Calculated properties

A C$_{\mathrm{O}}$ center in baddeleyite-type HfO$_{2}$ (threefold-coordinated O site, charge state +4, C relaxed off-site into an interstitial–vacancy-like configuration) was studied in r2SCAN, where its d(C–O) for the nearest O atom among the neighbours of C and of its original site equals 1.31 Å, its stretching constant k(C–O) for the nearest O among atoms neighboring C or its starting site equals 32.4 eV/Å², its d(C–O) for the 2nd closest O neighboring C or its starting site equals 1.32 Å, its longitudinal force constant between C and the 2nd nearest of the O atoms neighboring it or its starting site equals 29.0 eV/Å², its distance r(C–O) to the 3rd nearest of the O atoms adjacent to C or to its site before relaxation equals 2.33 Å and its C–O stretching force constant for the 3rd nearest O among the neighbors of C and of its initial site equals -0.2 eV/Å².

A C$_{\mathrm{Mg}}$ center in rock-salt MgO (-2 charge state with 2 unpaired electrons, C displaced to an interstitial-like position next to a vacancy) was studied in r2SCAN, where its d(C–O) for the nearest O atom among the neighbours of C and of its original site equals 1.36 Å, its stretching constant k(C–O) for the nearest O among atoms neighboring C or its starting site equals 35.6 eV/Å², its carbon–magnesium separation (2 closest Mg atoms neighbouring C or its initial position) equals 2.09 Å, its C–Mg stretching force constant for the 2 nearest Mg atoms among the neighbors of C and of its initial site equals 7.5 eV/Å², its distance r(C–O) for the 2nd to 3rd nearest of the O atoms adjacent to C or to its site before relaxation equals 2.64 Å and its longitudinal force constant between C and each of the 2nd to 3rd nearest O atoms neighboring it or its starting site equals 2.0 eV/Å².

A C$_{\mathrm{Al}}$ center in α-Al$_{2}$O$_{3}$ (relaxed off-site C configuration, +1 charge state) was studied in r2SCAN, where its carbon–oxygen separation (3 closest O atoms neighbouring C or its initial position) equals 1.30 Å, its C–O stretching force constant for the 3 nearest O atoms among the neighbors of C and of its initial site equals 29.7 eV/Å², its C–O distance (4th to 6th nearest O among the neighbors of C and of its initial site) equals 2.76 Å and its C–O stretching force constant for the 4th to 6th nearest O among the neighbors of C and of its initial site equals -1.0 eV/Å².

Within HSE06, a C$_{\mathrm{Be}}$ center in bromellite (BeO) (charge state -4, C relaxed off-center, resembling an interstitial–vacancy pair) is found to have a d(C–O) for the nearest O atom among the neighbours of C and of its original site of 1.43 Å, a stretching constant k(C–O) for the nearest O among atoms neighboring C or its starting site of 25.8 eV/Å², a carbon–beryllium separation (2 closest Be atoms neighbouring C or its initial position) of 1.65 Å, a C–Be stretching force constant for the 2 nearest Be atoms among the neighbors of C and of its initial site of 13.9 eV/Å², an interatomic distance between C and the 3rd through 4th nearest of the beryllium atoms neighboring it or its unrelaxed position of 1.71 Å and a stretching constant k(C–Be) for the 3rd–4th nearest Be among atoms neighboring C or its starting site of 9.0 eV/Å².